Calculated properties

We ran B2GP-PLYP-D3(BJ)//ωB97X-D3(BJ) on the gas-phase dissociation Sc(MeCp) → Sc + MeCp (remark: not checked against measurements) and found that its bond dissociation energy (BDE) at 0 K is 3.43 eV.
We ran r²SCAN-D4//ωB97X-D3(BJ) on the Hf + O dissociation channel of the isolated HfO molecule (remark: not checked against measurements; includes a large, rough spin-orbit shift; an atom's spin-orbit lowering may be too small) and found that its bond dissociation energy (BDE) at 0 K is 8.23 eV.